Simulation summary

Crystal  Symmetry  System  Method  Typical d_NN(I–I) [Å]  Typical nearest-neighbor distance from I to Rh [Å]  Typical d_NN(Rh–Rh) [Å]
Rh  Fm-3m  randomly placed I atoms on Rh sites, 5.8 defects per 100 lattice sites  GGA-PBEsol  3.56  2.65  2.64